Relaxed structures from a DFT study of a Si vacancy near the interface of SiO2 on the polar faces of 4H-SiC (model 3)

They can include metastable forms and reference structures, such as a clean host or a free molecule. Learned potentials proposed many of the starting structures, and made any amorphous part.

A periodic cell (C91H8O62Si118), relaxed in r2SCAN:
279
Lattice="11.0972 0 0 -0.4268 11.089 0 -0.2774 0.1456 26.3739" pbc="T T T"
C 4.127 4.501 0.597
C 3.276 7.49 0.582
C 0.041 0.057 0.742
C 8.036 0.793 0.665
C 5.033 1.53 0.692
C 1.962 2.189 0.744
C 10.133 3.017 0.721
C 7.138 3.768 0.674
C 1.157 5.226 0.737
C 5.512 9.65 0.669
C 9.301 5.972 0.786
C 6.316 6.713 0.752
C 0.336 8.178 0.784
C 8.513 8.987 0.813
C 2.419 10.415 0.835
Si 3.719 2.757 1.226
Si 9.775 1.268 1.267
Si 6.742 2.031 1.303
Si 0.729 3.503 1.327
Si 8.853 4.247 1.314
Si 5.853 4.986 1.296
Si 2.869 5.745 1.256
Si 8.033 7.209 1.335
Si 5.015 7.946 1.291
Si 4.193 10.889 1.274
Si -0.101 6.461 1.36
Si 2.032 8.663 1.367
Si 10.232 9.451 1.399
Si 7.177 10.189 1.361
Si 1.628 0.549 1.613
C 9.734 1.281 3.195
C 6.732 2.026 3.194
C 3.727 2.766 3.157
C 0.751 3.504 3.222
C 8.86 4.242 3.209
C 5.864 4.986 3.188
C 2.889 5.735 3.171
C -0.093 6.464 3.245
C 8.022 7.221 3.223
C 5.014 7.946 3.19
C 7.17 10.168 3.235
C 4.173 10.893 3.192
C 2.043 8.671 3.255
C 10.181 9.431 3.278
C 1.618 0.549 3.404
Si 6.305 0.303 3.842
Si 8.445 2.514 3.83
Si 5.441 3.261 3.812
Si 2.463 4.006 3.82
Si 7.582 5.48 3.83
Si 4.588 6.22 3.824
Si 6.729 8.437 3.84
Si 3.348 1.053 3.878
Si 0.316 1.798 3.901
Si 10.571 4.741 3.854
Si 1.615 6.949 3.865
Si 9.731 7.701 3.873
Si 3.747 9.174 3.853
Si 0.771 9.892 3.939
Si 8.884 10.658 3.868
C 6.306 0.299 5.737
C 8.444 2.517 5.732
C 5.448 3.261 5.714
C 2.468 4.006 5.727
C 7.587 5.48 5.729
C 4.593 6.222 5.723
C 6.729 8.433 5.736
C 3.745 9.178 5.75
C 3.335 1.051 5.767
C 0.327 1.793 5.783
C 10.581 4.745 5.752
C 1.617 6.957 5.76
C 9.727 7.701 5.767
C 0.766 9.909 5.814
C 8.875 10.653 5.763
Si 6.73 2.028 6.344
Si 5.875 4.99 6.342
Si 1.618 0.56 6.406
Si 9.72 1.29 6.383
Si 3.747 2.779 6.364
Si 0.766 3.519 6.383
Si 8.873 4.248 6.355
Si 2.893 5.727 6.37
Si -0.088 6.47 6.388
Si 8.016 7.206 6.365
Si 5.022 7.942 6.364
Si 2.045 8.678 6.406
Si 10.15 9.421 6.412
Si 7.162 10.153 6.367
Si 4.176 10.898 6.379
C 6.729 2.025 8.226
C 3.74 2.778 8.248
C 8.884 4.253 8.241
C 5.876 4.992 8.228
C 1.613 0.564 8.305
C 9.725 1.286 8.263
C 0.772 3.518 8.276
C 2.89 5.731 8.262
C -0.082 6.479 8.282
C 8.023 7.209 8.251
C 5.021 7.942 8.251
C 2.038 8.686 8.295
C 10.152 9.425 8.306
C 7.162 10.145 8.256
C 4.165 10.895 8.262
Si 7.167 3.759 8.833
Si 10.998 0.063 8.938
Si 8.013 0.787 8.859
Si 5.012 1.539 8.862
Si 2.05 2.291 8.929
Si 10.161 3.008 8.879
Si 4.168 4.497 8.877
Si 1.187 5.242 8.916
Si 9.308 5.985 8.886
Si 6.316 6.721 8.865
Si 3.315 7.453 8.907
Si 8.449 8.922 8.923
Si 5.448 9.666 8.886
Si 2.461 10.409 8.927
Si 0.336 8.2 8.951
C 8.003 0.774 10.73
C 5.005 1.536 10.741
C 7.175 3.761 10.699
C 6.325 6.728 10.744
C -0.108 0.072 10.85
C 10.161 2.996 10.771
C 4.167 4.503 10.762
C 1.183 5.245 10.822
C 9.324 5.99 10.774
C 3.308 7.459 10.8
C 8.457 8.915 10.839
C 5.439 9.664 10.774
C 2.449 10.417 10.83
C 2.059 2.3 10.854
C 0.338 8.21 10.876
Si 6.725 2.029 11.277
Si 8.893 4.255 11.321
Si 5.89 4.998 11.301
Si 9.664 1.292 11.429
Si 0.772 3.53 11.446
Si 2.892 5.719 11.442
Si 8.029 7.169 11.443
Si 5.024 7.931 11.39
Si 7.149 10.145 11.393
Si 4.164 10.906 11.41
Si 1.604 0.573 11.472
Si 3.785 2.803 11.459
Si -0.082 6.478 11.481
Si 2.053 8.695 11.504
Si 10.152 9.444 11.524
C 6.724 1.997 13.091
C 8.922 4.255 13.144
C 5.894 5.008 13.117
C 9.572 1.283 13.329
C 0.462 3.461 13.324
C 2.93 5.836 13.291
C 5.032 7.899 13.261
C 7.122 10.115 13.266
C 4.165 10.909 13.302
C 1.588 0.607 13.363
C 3.997 2.695 13.36
C -0.068 6.493 13.402
C 8.035 7.126 13.375
C 2.074 8.709 13.446
C 10.151 9.473 13.484
Si 6.305 0.341 13.789
Si 0.181 1.743 13.949
Si 8.291 2.659 13.87
Si 5.685 3.349 13.909
Si 7.556 5.29 13.896
Si 4.644 6.135 13.856
Si 6.735 8.361 13.855
Si 3.314 1.08 13.989
Si 10.495 4.811 13.989
Si 9.72 7.704 14.035
Si 3.84 9.162 13.978
Si 8.756 10.655 14.008
Si 1.647 6.948 14.056
Si 0.804 9.985 14.091
C 7.182 3.738 15.119
O 6.434 0.572 15.401
O -0.197 1.613 15.517
O 4.857 5.938 15.464
H 9.702 7.684 15.516
O 6.686 8.25 15.479
O 3.362 0.893 15.603
O 1.586 3.444 15.601
O 10.093 4.914 15.573
O 4.206 9.134 15.607
O 8.419 10.64 15.635
O 1.716 7.081 15.697
O 1.025 10.195 15.728
H 7.187 3.731 16.204
Si 5.526 8.731 16.506
Si 7.088 11.091 16.465
Si 2.336 0.169 16.633
Si 0.713 2.497 16.553
Si 4.715 6.016 17.065
Si 10.438 4.814 17.157
Si 1.838 6.611 17.246
O 6.267 9.945 17.288
O 1.486 1.33 17.388
O 7.909 1.183 17.471
O 10.741 3.272 17.531
O 3.195 5.796 17.494
O 5.192 7.511 17.51
O 0.638 5.637 17.586
O 5.551 4.848 17.784
O 2.738 10.552 17.815
O 9.293 5.554 18.045
O 1.796 7.76 18.393
Si 7.619 1.656 18.967
O 7.063 3.172 19.017
Si 5.745 4.092 19.198
O 10.505 7.657 19.436
Si 2.601 10.524 19.425
Si 9.619 6.286 19.471
O 4.488 3.16 19.62
O 6.542 0.676 19.697
Si 0.924 8.187 19.703
O 9.012 1.587 19.788
O 1.187 9.794 19.814
O 3.855 9.607 19.91
O 3.08 0.925 20.079
O 8.185 6.697 20.07
O 5.99 5.211 20.338
O 10.42 5.175 20.36
O 5.88 7.862 20.533
Si 3.863 2.176 20.76
Si 6.768 6.544 20.813
Si 4.783 8.934 21.049
O 1.368 7.6 21.161
Si 6.292 0.6 21.31
Si 9.068 1.683 21.393
O 5.044 1.551 21.681
O 2.934 3.051 21.747
O 9.426 3.182 21.832
Si 10.364 4.492 21.821
O 5.585 10.16 21.765
O 10.145 0.656 22.009
O 7.62 1.226 21.993
O 2.816 5.697 22.099
O 3.811 8.14 22.057
Si 2.473 7.271 22.297
O 0.706 4.145 22.444
O 7.087 6.358 22.396
Si 2.309 4.251 22.621
O 9.648 5.561 22.78
O 8.739 9.639 23.255
Si 8.26 5.99 23.436
Si 9.508 11.055 23.446
O 2.015 7.594 23.858
O -0.121 11.01 24.116
O 2.719 4.184 24.206
O 8.669 7.279 24.306
Si 8.06 8.741 24.418
O 9.04 0.835 24.467
O 7.796 4.905 24.513
O 6.453 8.617 24.521
O 5.294 4.147 24.604
O 7.142 2.43 24.661
O 3.961 9.118 24.683
O 5.968 11.104 24.661
O 4.082 6.412 24.754
Si 3.169 7.736 25.044
Si 3.925 4.828 25.102
Si 7.6 0.993 25.186
Si 6.768 3.879 25.196
Si 5.388 9.677 25.186
Si 0.828 0.393 25.56
O 1.367 1.969 25.698
O 8.546 9.439 25.787
O 1.752 10.551 25.785
H 4.765 1.658 25.966
H 9.888 3.186 25.997
H 0.826 5.366 26.011
H 6.057 6.858 26.031
H 9.059 6.133 26.071
H 0.058 8.336 26.06

A periodic cell (C91H8O62Si118), relaxed in r2SCAN:
279
Lattice="11.0972 0 0 -0.4268 11.089 0 -0.2774 0.1456 26.3739" pbc="T T T"
C 4.131 4.498 0.622
C 3.29 7.479 0.584
C 0.052 0.044 0.735
C 8.045 0.786 0.659
C 5.038 1.517 0.695
C 1.973 2.177 0.745
C 10.141 3.004 0.717
C 7.132 3.753 0.679
C 1.168 5.213 0.74
C 5.522 9.643 0.669
C 9.31 5.956 0.778
C 6.326 6.703 0.755
C 0.346 8.161 0.783
C 8.525 8.981 0.81
C 2.426 10.4 0.83
Si 3.728 2.745 1.235
Si 9.786 1.254 1.265
Si 6.746 2.016 1.308
Si 0.738 3.489 1.327
Si 8.856 4.231 1.308
Si 5.859 4.978 1.311
Si 2.875 5.736 1.271
Si 8.045 7.196 1.331
Si 5.028 7.935 1.295
Si 4.199 10.876 1.277
Si -0.093 6.445 1.36
Si 2.041 8.648 1.367
Si 10.245 9.436 1.398
Si 7.188 10.179 1.361
Si 1.638 0.534 1.61
C 9.744 1.258 3.19
C 6.741 2.003 3.194
C 3.737 2.745 3.161
C 0.761 3.481 3.22
C 8.868 4.22 3.204
C 5.872 4.968 3.195
C 2.897 5.717 3.179
C -0.083 6.442 3.244
C 8.034 7.202 3.219
C 5.025 7.926 3.193
C 7.18 10.147 3.232
C 4.183 10.87 3.192
C 2.054 8.648 3.255
C 10.193 9.408 3.275
C 1.629 0.525 3.4
Si 6.316 0.279 3.844
Si 8.455 2.491 3.828
Si 5.453 3.239 3.815
Si 2.472 3.984 3.823
Si 7.592 5.46 3.829
Si 4.596 6.2 3.833
Si 6.74 8.414 3.843
Si 3.359 1.029 3.878
Si 0.326 1.774 3.897
Si 10.579 4.718 3.852
Si 1.623 6.926 3.871
Si 9.743 7.677 3.875
Si 3.757 9.15 3.858
Si 0.783 9.866 3.939
Si 8.896 10.632 3.865
C 6.319 0.269 5.737
C 8.455 2.487 5.726
C 5.463 3.233 5.712
C 2.479 3.975 5.725
C 10.59 4.714 5.746
C 7.596 5.454 5.723
C 4.6 6.192 5.731
C 6.74 8.401 5.739
C 3.348 1.019 5.763
C 0.338 1.76 5.775
C 1.627 6.925 5.764
C 9.74 7.667 5.77
C 3.757 9.148 5.755
C 0.779 9.873 5.811
C 8.887 10.617 5.757
Si 6.744 1.998 6.346
Si 8.88 4.221 6.348
Si 5.886 4.961 6.345
Si 1.63 0.525 6.395
Si 9.731 1.254 6.373
Si 3.763 2.749 6.359
Si 0.775 3.487 6.378
Si 2.899 5.692 6.381
Si -0.075 6.432 6.396
Si 8.028 7.174 6.368
Si 5.032 7.91 6.373
Si 2.058 8.641 6.412
Si 10.164 9.386 6.413
Si 7.175 10.121 6.368
Si 4.19 10.869 6.381
C 9.734 1.24 8.245
C 6.744 1.991 8.229
C 3.76 2.744 8.233
C 8.888 4.223 8.224
C 5.888 4.958 8.23
C 1.628 0.518 8.284
C 0.778 3.471 8.262
C 2.893 5.684 8.276
C -0.065 6.428 8.294
C 8.038 7.171 8.255
C 5.029 7.901 8.262
C 2.054 8.638 8.303
C 10.17 9.381 8.307
C 7.176 10.107 8.256
C 4.184 10.862 8.263
Si 7.18 3.725 8.836
Si 8.027 0.748 8.859
Si 5.026 1.51 8.869
Si 2.069 2.248 8.897
Si 10.155 2.968 8.851
Si 4.181 4.458 8.879
Si 1.193 5.174 8.946
Si 9.322 5.944 8.89
Si 6.331 6.683 8.873
Si 3.326 7.398 8.928
Si 8.464 8.884 8.922
Si 5.464 9.626 8.889
Si 2.479 10.368 8.912
Si -0.511 11.115 8.922
Si 0.351 8.147 8.959
C 8.014 0.729 10.734
C 10.139 2.948 10.701
C 7.189 3.729 10.704
C 5.02 1.515 10.753
C 2.102 2.233 10.78
C 4.185 4.463 10.759
C 9.344 5.944 10.786
C 6.346 6.691 10.753
C 3.319 7.381 10.834
C 8.478 8.874 10.836
C 5.46 9.62 10.777
C 2.482 10.362 10.808
C -0.511 11.122 10.838
C 1.185 5.131 10.879
C 0.359 8.142 10.89
Si 6.744 1.997 11.286
Si 8.916 4.203 11.306
Si 5.904 4.961 11.313
Si 1.652 0.535 11.413
Si 9.675 1.26 11.407
Si 8.053 7.13 11.447
Si 5.041 7.887 11.4
Si 7.173 10.104 11.396
Si 4.193 10.876 11.39
Si 3.786 2.775 11.456
Si 0.747 3.337 11.467
Si 2.9 5.637 11.479
Si -0.053 6.391 11.506
Si 2.08 8.65 11.484
Si 10.175 9.4 11.505
C 6.737 1.986 13.096
C 8.959 4.201 13.142
C 5.915 4.985 13.132
C 1.639 0.658 13.32
C 5.053 7.877 13.277
C 7.173 10.099 13.277
C 4.2 10.918 13.272
C 9.657 1.3 13.381
Si 0.302 2.027 13.391
C 3.79 2.929 13.443
C 2.957 5.528 13.405
C 8.076 7.093 13.385
C 2.112 8.69 13.4
C -0.004 6.377 13.47
C 10.19 9.443 13.453
Si 6.344 0.326 13.773
C 2.702 3.99 13.783
Si 3.394 1.128 13.904
Si 8.294 2.616 13.873
Si 5.682 3.306 13.916
Si 7.571 5.25 13.896
Si 4.668 6.113 13.873
Si 6.769 8.336 13.861
Si 1.752 6.911 14.033
Si 9.763 7.676 14.041
Si 3.872 9.176 13.962
Si 0.826 9.999 14.015
Si 8.821 10.658 14.005
Si 10.358 4.782 14.126
O 0.085 3.243 14.668
C 7.204 3.715 15.117
O 2.429 3.906 15.309
O 6.465 0.534 15.391
O 3.468 0.865 15.526
O 4.827 5.927 15.497
H 9.744 7.742 15.516
O 6.709 8.217 15.49
O 9.801 5.139 15.629
O 1.986 7.261 15.637
O 4.246 9.184 15.596
O 8.492 10.68 15.648
O 1.004 10.217 15.658
Si 1.163 3.169 15.996
H 7.197 3.727 16.202
Si 2.237 0.331 16.419
O 1.256 1.642 16.486
Si 5.546 8.734 16.495
Si 7.125 11.087 16.456
Si 10.461 5.179 17.099
Si 4.606 6.046 17.079
O 0.326 3.868 17.19
Si 1.86 6.925 17.213
O 0.371 6.382 17.302
O 6.322 9.928 17.287
O 7.896 1.206 17.459
O 3.061 5.894 17.541
O 5.12 7.541 17.504
O 5.417 4.876 17.818
O 2.359 10.962 17.852
O 9.345 5.497 18.21
O 1.864 7.989 18.447
Si 7.576 1.702 18.94
O 7.019 3.22 18.981
Si 5.714 4.149 19.222
Si 2.475 10.696 19.443
O 10.508 7.745 19.465
Si 9.633 6.372 19.57
O 6.484 0.75 19.68
O 4.461 3.241 19.704
Si 0.911 8.309 19.747
O 8.977 1.618 19.754
O 3.778 9.762 19.81
O 1.114 9.918 19.91
O 8.182 6.812 20.095
O 2.999 1.053 20.171
O 6.024 5.281 20.33
O 5.811 7.938 20.44
O 10.461 5.309 20.481
Si 3.839 2.266 20.847
Si 6.735 6.655 20.794
Si 4.71 9.027 20.94
O 1.33 7.667 21.183
Si 6.262 0.658 21.295
Si 9.062 1.688 21.361
O 5.036 1.613 21.722
O 5.529 10.213 21.699
O 2.915 3.121 21.843
O 9.458 3.181 21.774
Si 10.334 4.522 21.884
O 10.134 0.655 21.976
O 7.613 1.249 21.967
O 3.757 8.227 21.963
O 2.786 5.751 22.107
Si 2.459 7.331 22.293
O 7.031 6.506 22.385
O 0.667 4.208 22.533
Si 2.269 4.329 22.687
O 9.514 5.496 22.842
O 8.764 9.645 23.243
Si 9.522 11.067 23.426
Si 8.152 6.048 23.452
O 2.046 7.622 23.866
O -0.105 11.036 24.095
O 2.649 4.266 24.269
O 8.672 7.301 24.308
O 9.046 0.833 24.447
Si 8.079 8.769 24.419
O 7.586 5.023 24.528
O 6.473 8.655 24.513
O 5.207 4.021 24.635
O 7.217 2.469 24.65
O 3.986 9.113 24.677
O 5.962 11.138 24.662
O 4.12 6.403 24.761
Si 3.909 4.827 25.14
Si 3.202 7.731 25.054
Si 7.614 1.01 25.181
Si 6.711 3.869 25.209
Si 5.401 9.697 25.188
Si 0.84 0.386 25.554
O 1.386 1.958 25.697
O 8.566 9.455 25.789
O 1.759 10.534 25.777
H 4.765 1.645 25.97
H 9.899 3.169 25.992
H 0.843 5.353 26.015
H 6.067 6.842 26.034
H 9.073 6.117 26.063
H 0.07 8.317 26.059

A periodic cell (C91H8O62Si118), relaxed in r2SCAN:
279
Lattice="11.0972 0 0 -0.4268 11.089 0 -0.2774 0.1456 26.3739" pbc="T T T"
C 4.125 4.497 0.603
C 3.275 7.484 0.582
C 0.04 0.051 0.741
C 8.035 0.788 0.664
C 5.031 1.525 0.693
C 1.961 2.183 0.746
C 10.132 3.011 0.722
C 7.135 3.762 0.675
C 1.156 5.22 0.739
C 5.511 9.645 0.669
C 9.301 5.965 0.785
C 6.316 6.708 0.752
C 0.335 8.171 0.786
C 8.513 8.982 0.814
C 2.417 10.409 0.834
Si 3.718 2.752 1.229
Si 9.775 1.262 1.269
Si 6.74 2.025 1.305
Si 0.728 3.497 1.33
Si 8.851 4.24 1.315
Si 5.852 4.981 1.301
Si 2.867 5.739 1.261
Si 8.033 7.202 1.336
Si 5.015 7.94 1.292
Si 4.191 10.883 1.274
Si -0.102 6.454 1.363
Si 2.03 8.657 1.368
Si 10.232 9.445 1.401
Si 7.177 10.183 1.362
Si 1.627 0.543 1.613
C 9.734 1.273 3.196
C 6.731 2.018 3.195
C 3.725 2.759 3.159
C 0.75 3.496 3.225
C 8.86 4.233 3.211
C 5.864 4.978 3.191
C 2.887 5.728 3.173
C -0.094 6.456 3.247
C 8.022 7.212 3.223
C 5.013 7.938 3.19
C 7.17 10.16 3.234
C 4.172 10.885 3.19
C 2.042 8.663 3.255
C 10.18 9.423 3.28
C 1.617 0.542 3.404
Si 6.305 0.294 3.841
Si 8.445 2.506 3.833
Si 5.44 3.253 3.814
Si 2.461 3.998 3.824
Si 7.583 5.471 3.834
Si 4.587 6.212 3.826
Si 6.729 8.428 3.84
Si 3.347 1.045 3.879
Si 0.315 1.791 3.905
Si 10.57 4.733 3.859
Si 1.614 6.941 3.868
Si 9.731 7.692 3.877
Si 3.746 9.165 3.852
Si 0.771 9.885 3.941
Si 8.884 10.651 3.87
C 6.306 0.288 5.734
C 8.445 2.508 5.734
C 5.446 3.251 5.714
C 2.466 3.996 5.73
C 7.589 5.468 5.733
C 4.591 6.21 5.724
C 6.73 8.421 5.734
C 3.744 9.167 5.747
C 3.333 1.041 5.766
C 0.327 1.785 5.787
C 10.581 4.734 5.757
C 1.616 6.947 5.761
C 9.729 7.69 5.77
C 0.766 9.901 5.816
C 8.876 10.646 5.766
Si 6.729 2.018 6.341
Si 5.875 4.979 6.342
Si 1.617 0.553 6.409
Si 9.721 1.285 6.392
Si 3.744 2.769 6.367
Si 0.765 3.509 6.393
Si 8.876 4.235 6.365
Si 2.89 5.716 6.376
Si -0.086 6.458 6.396
Si 8.016 7.194 6.366
Si 5.021 7.931 6.361
Si 2.045 8.667 6.405
Si 10.15 9.411 6.413
Si 7.162 10.142 6.364
Si 4.175 10.887 6.375
C 6.728 2.014 8.219
C 3.736 2.767 8.25
C 5.877 4.98 8.225
C 5.019 7.928 8.245
C 7.162 10.132 8.25
C 1.611 0.556 8.308
C 9.726 1.281 8.275
C 0.772 3.506 8.288
C 8.89 4.236 8.255
C 2.885 5.718 8.269
C -0.079 6.462 8.293
C 8.024 7.196 8.251
C 2.036 8.673 8.291
C 10.152 9.413 8.305
C 4.164 10.883 8.254
Si 7.167 3.745 8.831
Si 10.996 0.05 8.937
Si 8.009 0.774 8.853
Si 5.011 1.527 8.854
Si 2.046 2.285 8.944
Si 10.175 3 8.919
Si 4.168 4.487 8.875
Si 1.187 5.22 8.942
Si 9.307 5.972 8.892
Si 6.316 6.708 8.862
Si 3.314 7.441 8.906
Si 8.448 8.909 8.921
Si 5.447 9.651 8.875
Si 2.459 10.397 8.918
Si 0.335 8.186 8.951
C 7.994 0.758 10.718
C 5.004 1.521 10.726
C 7.173 3.745 10.692
C 6.324 6.715 10.74
C 10.193 2.988 10.834
C 4.167 4.493 10.754
C 9.322 5.975 10.777
C 3.305 7.447 10.796
C 8.455 8.9 10.837
C 5.438 9.646 10.758
C 2.447 10.401 10.814
C -0.54 11.145 10.846
C 2.063 2.288 10.876
C 1.186 5.218 10.862
C 0.336 8.195 10.873
Si 6.719 2.014 11.266
Si 8.888 4.239 11.323
Si 5.888 4.984 11.295
Si 9.65 1.271 11.418
Si 8.025 7.154 11.444
Si 5.021 7.916 11.383
Si 7.143 10.128 11.383
Si 4.165 10.888 11.383
Si 1.603 0.553 11.457
Si 3.794 2.793 11.45
Si 2.899 5.709 11.453
Si -0.084 6.464 11.485
Si 2.05 8.684 11.493
Si 10.15 9.428 11.521
Si 0.812 3.509 11.58
C 6.705 1.983 13.077
C 8.874 4.247 13.136
C 5.875 4.998 13.11
C 1.573 0.588 13.342
C 9.508 1.234 13.305
C 3.982 2.704 13.337
C 2.932 5.821 13.298
C 5.023 7.887 13.255
C 7.099 10.088 13.256
C 4.16 10.886 13.264
C -0.08 6.47 13.399
C 8.025 7.112 13.377
C 2.065 8.701 13.433
C 10.144 9.459 13.485
C 0.535 3.421 13.676
Si 6.29 0.326 13.77
Si 4.633 6.125 13.846
Si 3.327 1.068 13.922
Si 0.083 1.643 13.889
Si 8.257 2.644 13.856
Si 5.662 3.333 13.887
Si 7.528 5.273 13.889
Si 6.72 8.341 13.85
Si 10.417 4.792 13.966
Si 1.645 6.939 14.033
Si 9.712 7.688 14.032
Si 3.831 9.152 13.959
Si 8.722 10.618 13.997
Si 0.806 9.979 14.085
O 1.426 3.403 14.994
C 7.15 3.721 15.112
O 6.421 0.555 15.384
O 3.474 0.867 15.53
O -0.209 1.492 15.494
O 4.855 5.929 15.459
H 9.699 7.689 15.514
O 6.667 8.237 15.478
O 10.002 5.007 15.55
O 4.187 9.135 15.594
O 8.398 10.614 15.629
O 1.734 7.131 15.675
O 1.056 10.252 15.721
H 7.143 3.706 16.197
Si 0.714 2.538 16.296
Si 5.502 8.726 16.494
Si 7.068 11.076 16.453
Si 2.405 0.242 16.564
Si 10.413 4.902 17.102
Si 4.69 6.015 17.053
O 1.692 1.595 17.16
Si 1.839 6.677 17.224
O -0.212 3.37 17.329
O 6.241 9.938 17.283
O 7.891 1.17 17.462
O 0.593 5.749 17.525
O 3.156 5.786 17.455
O 5.148 7.513 17.505
O 5.514 4.852 17.792
O 2.692 10.648 17.824
O 9.28 5.522 18.076
O 1.822 7.795 18.399
Si 7.597 1.651 18.954
O 7.043 3.168 18.998
Si 5.734 4.097 19.201
O 10.514 7.654 19.421
Si 2.578 10.557 19.431
Si 9.622 6.288 19.486
O 4.475 3.173 19.64
O 6.519 0.679 19.692
Si 0.925 8.204 19.702
O 8.994 1.588 19.774
O 1.168 9.815 19.811
O 3.836 9.631 19.896
O 3.049 0.948 20.102
O 8.191 6.713 20.08
O 6.004 5.215 20.335
O 10.431 5.183 20.373
O 5.866 7.869 20.506
Si 3.851 2.191 20.78
Si 6.763 6.56 20.808
Si 4.769 8.943 21.029
O 1.36 7.618 21.161
Si 6.278 0.603 21.306
Si 9.058 1.678 21.381
O 5.033 1.552 21.688
O 2.925 3.06 21.77
O 9.423 3.176 21.816
Si 10.353 4.49 21.83
O 5.573 10.161 21.753
O 10.134 0.65 21.997
O 7.611 1.226 21.983
O 3.802 8.144 22.037
O 2.795 5.702 22.098
Si 2.466 7.279 22.296
O 7.071 6.388 22.394
O 0.69 4.147 22.464
Si 2.293 4.261 22.638
O 9.617 5.55 22.778
O 8.746 9.634 23.253
Si 8.236 5.999 23.437
Si 9.508 11.055 23.441
O 2.017 7.599 23.858
O -0.12 11.02 24.109
O 2.7 4.196 24.22
O 8.669 7.279 24.305
Si 8.063 8.742 24.42
O 9.036 0.831 24.459
O 7.756 4.92 24.51
O 6.456 8.621 24.518
O 5.274 4.119 24.609
O 7.152 2.432 24.658
O 3.965 9.112 24.68
O 5.964 11.107 24.66
O 4.084 6.407 24.754
Si 3.172 7.732 25.047
Si 3.919 4.825 25.111
Si 7.599 0.992 25.185
Si 6.754 3.873 25.199
Si 5.389 9.677 25.187
Si 0.827 0.39 25.559
O 1.368 1.964 25.698
O 8.549 9.438 25.788
O 1.75 10.544 25.782
H 4.762 1.654 25.967
H 9.888 3.181 25.998
H 0.824 5.359 26.014
H 6.057 6.851 26.031
H 9.062 6.123 26.07
H 0.056 8.328 26.062
